First-principles data

When the (011) facet of SiI2Br (space group C2/m) is calculated with r2SCAN+rVV10, the specific surface energy is 0.11 J m-2.

When the (061) facet of Mn3Al2B2 (space group Cmmm) is calculated with r2SCAN, the specific surface energy is 1.70 J m-2.

We ran r2SCAN on the (111) facet of Co21In2B6 (space group Fm-3m) and found that its specific surface energy is 2.07 J m-2.

When the (101) facet of Sr3As4 (space group Fdd2) is calculated with r2SCAN, the specific surface energy is 0.57 J m-2.

When the (113) facet of TaCuAl (space group Amm2) is calculated with r2SCAN, the specific surface energy is 2.51 J m-2.

We ran r2SCAN+rVV10 on the (01-12) surface of LiSnS2 (space group R-3m) and found that its specific surface energy is 0.35 J m-2.

When the (112) facet of TlBa2Cr2F11 (space group I4/mmm) is calculated with r2SCAN+U, the specific surface energy is 0.46 J m-2.

When the (110) facet of Ca(SH)2 (space group Pnnm) is calculated with r2SCAN, the specific surface energy is 0.33 J m-2.

When the (100) facet of Mg2MnF6 (space group P4_2/mnm) is calculated with r2SCAN+U, the specific surface energy is 0.77 J m-2.

When the (110) facet of Ba2Sb2O7 (space group Imma) is calculated with r2SCAN+rVV10 (remark: may be polar), the specific surface energy is 1.28 J m-2.

When the (100) facet of Mg2TeO5 (space group C2/c) is calculated with r2SCAN, the specific surface energy is 1.10 J m-2.

We ran r2SCAN on the (310) facet of Li2SrSiTe4 (space group I-42m) and found that its specific surface energy is 0.37 J m-2.

When the (100) facet of Mn3Fe4 (space group I4/mmm) is calculated with r2SCAN, the specific surface energy is 1.95 J m-2.

We ran r2SCAN on the (111) facet of L21 Co2FeGa and found that its specific surface energy is 2.56 J m-2.

We ran r2SCAN on the (110) facet of K2NaOBr (space group P4/mmm) and found that its specific surface energy is 0.37 J m-2.

We ran r2SCAN on the (10-11) facet of La2Fe2Co15 (space group R-3m) and found that its specific surface energy is 1.65 J m-2.

We ran PBEsol on the (20-23) facet of Ti4SiN3 (space group P6_3/mmc) and found that its specific surface energy is 2.10 J m-2.

We ran r2SCAN+rVV10 on the (10-1) facet of BaSeF (space group C2/m) and found that its specific surface energy is 0.60 J m-2.

We ran r2SCAN on the (100) surface of ScAl3N4 (space group Amm2) and found that its specific surface energy is 1.92 J m-2.

When the (212) facet of FeAu3 (space group P4/mmm) is calculated with r2SCAN, the specific surface energy is 1.06 J m-2.

When the (10-2) facet of Mn2Al3Si2 (space group Cm) is calculated with r2SCAN, the specific surface energy is 1.47 J m-2.

When the (0001) surface of K6MnS4 (space group P63mc) is calculated with r2SCAN, the specific surface energy is 0.39 J m-2.

When the (111) facet of monoclinic double perovskite Sr2CaMoO6 is calculated with r2SCAN, the specific surface energy is 1.03 J m-2.

When the (100) facet of SnI2Br2 (space group C2/c) is calculated with r2SCAN+rVV10, the specific surface energy is 0.10 J m-2.

We ran r2SCAN+rVV10 on the (10-1) facet of LiBi2Cl7 (space group P-1) and found that its specific surface energy is 0.16 J m-2.

We ran r2SCAN on the (100) facet of anticotunnite Rb2S and found that its specific surface energy is 0.26 J m-2.

We ran r2SCAN on the (11-21) surface of SrPt2B (space group P6222) and found that its specific surface energy is 1.07 J m-2.

When the (100) facet of SrLaFeO4 (space group I4mm) is calculated with r2SCAN+U, the specific surface energy is 1.13 J m-2.

When the (103) facet of Th2N2Te (space group I4/mmm) is calculated with r2SCAN, the specific surface energy is 0.88 J m-2.

We ran r2SCAN on the (100) facet of MgTaN2 (space group I4_1/amd) and found that its specific surface energy is 1.47 J m-2.

We ran r2SCAN on the (100) facet of Li2MgHfO4 (space group I-4m2) and found that its specific surface energy is 1.09 J m-2.

When the (130) facet of Tl2S3 (space group Cc) is calculated with r2SCAN+rVV10, the specific surface energy is 0.35 J m-2.